DFT results

compound  symmetry  case  functional  result  experiment
hexagonal zirconium disilicide  P6₄22  on the lattice of TaSi2  HSE06 hybrid DFT  calculated VBM–CBM gap 0.0 eV  unstrained ZrSi2 (phase not stated): band gap = 0 eV (metallic, no gap)
Cs3Ag2AuCl6  C2/m  -  DFT (PBEsol)  average electron effective mass 0.65 m_e  -